Calculated properties

DFT-HSE06 run on Cl5 Cs2 Nb1 Se1 (100) (space group I4mm), 10.9 Å thick film finished: average nearest-neighbour interatomic distance = 2.669 Å, geometric slab thickness excluding atomic radii = 10.81 Å, minimum interatomic distance = 2.310 Å
DFT-PBEsol run on MoMnAs, (110) film, about 8 Å thick (on the ordered crystal's own axes), with Ti for the outermost Mn finished: average nearest-neighbour interatomic distance = 2.358 Å, z_max − z_min of the atomic positions = 6.693 Å, substituent–host nearest-neighbor distance in the film = 2.465 Å
DFT-r2SCAN run on ZrTaC2 (space group P4/nmm), (100) surface, 8.0 Å film finished: average nearest-neighbour interatomic distance = 2.171 Å, geometric slab thickness excluding atomic radii = 6.536 Å, minimum interatomic distance = 2.077 Å
DFT-HSE06 run on Ag2 Ca1 S4 Sn1 (100) (space group I-42m), 15.3 Å thick film finished: average nearest-neighbour interatomic distance = 2.454 Å, geometric slab thickness excluding atomic radii = 15.04 Å, minimum interatomic distance = 2.370 Å